DFT results

[r2SCAN+rVV10] cubic-derived (Fm-3m) ZrO2 (111) film with 3 layers of metal ions and vacuum on both sides, clean slab with symmetry constraints (remark: not checked against measurements): parent bulk phase energy with the monoclinic (P21/c) bulk set to zero = 138.1 meV per cation
[LDA on r2SCAN+rVV10 geometries] Pca2_1 Hf0.5Zr0.5O2 (001) slab in vacuum (2 cation layers), clean slab, polar axis along c, alternating Hf/Zr layers, in-plane lattice constants optimized, areas and face polarity labels taken from the as-cut slab (remark: not checked against measurements): parent bulk phase energy with the monoclinic (P21/c) bulk set to zero = 43.9 meV per cation
[PBEsol on r2SCAN+rVV10 geometries] (111)-cut slab of r-phase (R3) HfO2 with 5 cationic layers and vacuum on both sides, indexed on a 5.1 × 5.1 × 5.1 Å cell, 1×2 cell, with 1 × (O²⁻ added on the positive face and O²⁻ taken off on the negative face) per 88 Å² cell, faces named by its polarization as cut (remark: not checked against measurements): parent bulk phase energy with the monoclinic (P21/c) bulk set to zero = 192.5 meV per cation